## Zn₂As₃Br (Cc, no. 9)
a calculation of effective masses (r2SCAN on HSE06's structure, without spin-orbit coupling) results
⟨m_h*⟩: 0.87 m_0
electron effective mass for density of states calculations: 0.82 m_0
effective electron mass m_n* in the direction of lowest mass: 0.37 m_0
largest principal value of the conduction-band effective mass tensor: 0.87 m_0
interband spacing to the next-higher band at the electron band edge: 0.05 eV
density of states effective mass of holes m_dh: 1.65 m_0

## Ga₃BO₆ (Pnma, no. 62)
r2SCAN, averaged at 300 K results
⟨m_h*⟩: 4.44 m_0

## HfSb₂O₆ (P3, no. 143)
r2SCAN+rVV10, averaged at 300 K results
⟨m_h*⟩: 0.63 m_0

## Ba₂LuBiO₆ (R-3, no. 148)
a calculation of effective masses (r2SCAN on HSE06's structure, without spin-orbit coupling) results
⟨m_h*⟩: 1.32 m_0
electron effective mass for density of states calculations: 0.39 m_0
effective electron mass m_n* in the direction of lowest mass: 0.38 m_0
largest principal value of the conduction-band effective mass tensor: 0.41 m_0
interband spacing to the next-higher band at the electron band edge: 3.07 eV
density of states effective mass of holes m_dh: 4.69 m_0

## Ga₅Cr₃O₁₂ (I2₁3, no. 199)
r2SCAN+U, averaged at 300 K results
⟨m_h*⟩: 15.62 m_0

## kyawthuite (BiSbO4) (C2/c)
a calculation of effective masses (r2SCAN on HSE06's structure, without spin-orbit coupling) results
⟨m_h*⟩: 2.18 m_0
electron effective mass for density of states calculations: 1.452 m_0
effective electron mass m_n* in the direction of lowest mass: 0.452 m_0
largest principal value of the conduction-band effective mass tensor: 3.40 m_0
interband spacing to the next-higher band at the electron band edge: 0.74 eV
density of states effective mass of holes m_dh: 3.856 m_0

## Zr₂Se₃S₃ (Pm, no. 6)
a calculation of effective masses (r2SCAN on HSE06+D3's structure, without spin-orbit coupling) results
⟨m_h*⟩: 0.47 m_0
smallest principal effective mass of holes: 0.18 m_0
m_h* along the heaviest direction: 2.68 m_0
density of states effective mass of holes m_dh: 0.97 m_0
energy separation to the next band at the valence band maximum: 0.41 eV
minimum energy spacing between the highest and second-highest valence bands near the band edge: 0.33 eV

## CdO (P4₂/mnm, no. 136)
a calculation of effective masses (r2SCAN on HSE06's structure, without spin-orbit coupling) results
⟨m_h*⟩: 0.61 m_0
electron effective mass for density of states calculations: 0.08 m_0
effective electron mass m_n* in the direction of lowest mass: 0.06 m_0
largest principal value of the conduction-band effective mass tensor: 0.12 m_0
interband spacing to the next-higher band at the electron band edge: 4.35 eV
density of states effective mass of holes m_dh: 1.09 m_0
expt.: CdO (Fm-3m): electron mass 0.2 m_e (300 K)

## K2NiF4-type Ba₂ZrS₄
r2SCAN, averaged at 300 K results
⟨m_h*⟩: 1.03 m_0

## CaAs2O6 (P-31m)
r2SCAN, averaged at 300 K results
⟨m_h*⟩: 5.92 m_0

## Th₂N₂Te (I4/mmm, no. 139)
a calculation of effective masses (r2SCAN on HSE06's structure, without spin-orbit coupling) results
⟨m_h*⟩: 0.50 m_0
electron effective mass for density of states calculations: 0.80 m_0
effective electron mass m_n* in the direction of lowest mass: 0.72 m_0
largest principal value of the conduction-band effective mass tensor: 1.02 m_0
interband spacing to the next-higher band at the electron band edge: 0.91 eV
density of states effective mass of holes m_dh: 1.68 m_0

## PbO (P4/nmm)
r2SCAN, averaged at 300 K results
⟨m_h*⟩: 1.438 m_0